Computed values

## In₂PSb [P3m1, trigonal]
DFT-r2SCAN results
formation energy: -0.2 eV per atom

## Bi₄Sb₂Te₅Se [P3m1, trigonal]
PBEsol+D3(BJ) results
remark: doubtful: the gap is so narrow that the bands may be crossed or inverted
calculated smallest direct gap: 0.104 eV

## AgRbO [P4/nmm, tetragonal]
DFT (LDA) results
remark: doubtful
hole mass (harmonic mean over directions): 2.567 m_e

## Zn₄CdSe₅ [I-4m2, tetragonal]
PBE+D3(BJ) results
formation energy: -0.6 eV per atom

## Cd₃MgS₂Se₂ [Amm2, orthorhombic], +2.4% biaxial strain in the (010) plane, other dimensions held
DFT-HSE06 results
calculated band gap: 2.0 eV

## 1T-nickel ditelluride
DFT (LDA) results
lowest optical phonon at the zone centre (negative if imaginary): 87.92 cm⁻¹

## AlTlHfAs₂ [P-4m2, tetragonal]
DFT-PBEsol results
formation energy: -0.2 eV per atom

## MnTiPb₂O₆ [P4/mmm, tetragonal]
WC results
calculated band gap: 0.0 eV

## TiGeO4 [Pmmm], -1% uniaxial strain along [100]
GLLB-SC results
mean electron effective mass: 0.55 electron masses

## Pd6GeSi2 [P-6], -1% uniaxial strain along [0001]
SCAN results
energy relative to the unstrained cell: 0.347 meV/atom
uniaxial stress, positive in tension: -0.727 GPa

## NbHf3O8 [C222], +2.4% uniaxial strain along [100]
PET-MAD-S 1.6 (machine-learned potential) results
energy relative to the unstrained cell: 3.255 meV/atom
uniaxial stress, positive in tension: 3.181 GPa

## WSnO₅ [Cm, monoclinic]
DFT-PBEsol results
mean electron effective mass: 1.65 electron masses

## ZrW₂N₃ [P3m1, trigonal]
PET-OMAD-S (machine-learned potential) results
elastic constant C11: 273.9 GPa
elastic constant C12: 187.2 GPa
elastic constant C13: 206.1 GPa
elastic constant C33: 561.6 GPa
elastic constant C44: -2.67 GPa

## BiLiTeO₆ [Imma, orthorhombic]
DFT-PBEsol results
hole mass (harmonic mean over directions): 2.652 m_e

## RhMnCu₃O₅ [P2/m, monoclinic]
DFT-r2SCAN results
largest spin moment on one atom: 3.830 μB

## Au₅K [P6/mmm, hexagonal]
DFT-PBEsol results
density of states within about 0.2 eV of the Fermi level: 0.217 states/eV per atom

## Li₂Na₂SSe [R3m, rhombohedral]
DFT-r2SCAN results
mean electron effective mass: 0.32 electron masses

## ZrMo2O8 [C2/c], +1.5% biaxial strain in the (010) plane
HSE06@PBE results
calculated band gap: 4.6 eV

## Cu₃Au₂Co [P2/m, monoclinic]
DFT-PBE results
volume: 14 Å³ per atom

## GaInSe₂ [R3m, rhombohedral]
PET-OMAD-S+D3(BJ) (machine-learned potential) results
volume: 25 Å³ per atom

## Ni₂CuTi [R3m, rhombohedral]
PET-OMat-S (machine-learned potential) results
lowest optical phonon at the zone centre (negative if imaginary): 73.71 cm⁻¹

## Si₃Ge₅ [Cm, monoclinic], +1.5% biaxial strain in the (001) plane, other dimensions held
PET-OMat-S (machine-learned potential) results
energy relative to the unstrained cell: 5.118 meV/atom
mean in-plane stress, positive in tension: 2.340 GPa

## ZnMgO₂ [Cm, monoclinic], +1.5% uniaxial strain along [001]
DFT-r2SCAN results
remark: doubtful: it includes the strain energy of another functional's geometry
energy relative to the unstrained cell: 2.805 meV/atom

## In (indium metal) [Pm-3m, cubic], at 1 GPa
DFT-PBEsol results
density of states within about 0.4 eV of the Fermi level: 0.506 states/eV per atom